First-principles data

Task: estimate the PBEsol result for Mg2RuGa (Imm2).
Answer: resistivity ρ at 300 K 25 μΩ·cm

Task: estimate the r²SCAN result for RaAu₂F₆ (radium gold fluoride) (Immm, #71).
Answer: ΔEf -2.0 eV per atom

Q: What does HSE06 give for ordered FrTlI₁.₅Br₀.₅ (Pm, #6) (+1% uniaxial deformation along [001])?
A: The wavenumber of the lowest-lying optical phonon at the Brillouin zone centre (negative if imaginary) is 12.53 cm^-1.

Task: estimate the r²SCAN result for Lu₂InSe (lutetium indium selenide) (R3̄m, #166).
Answer: ab-plane ρ × λ 18.66 10⁻¹⁶ Ω m² and ρλ along the c-axis 17.12 10⁻¹⁶ Ω m²

Q: What does r²SCAN+SOC give for ordered Hf₀.₅Zr₀.₅TaGe (I4mm, #107)?
A: The volume per atom is 18 Å^3/atom.

Q: What does LDA give for SbSeI (P63mc)?
A: The computed bandgap energy is 1.1 eV.
Experimentally, SbSeI (Pnma) has a band gap of 1.7 eV (single crystal, indirect).

Q: What does PBEsol give for Y₂Au₂Ga intermetallic (Cmmm, #65)?
A: The density of states within about 0.2 eV of the Fermi energy is 0.609 states/eV per atom, the VRH shear modulus G is 30.92 GPa, the Young's modulus (Voigt–Reuss–Hill average) is 82.60 GPa, the ν_VRH is 0.336, the polycrystalline longitudinal sound velocity is 3.558 km s⁻¹ and the aggregate shear-wave velocity VS is 1.769 km s⁻¹.

Q: What does HSE06 give for ZnGaNO (Pca21)?
A: The computed bandgap energy is 2.6 eV.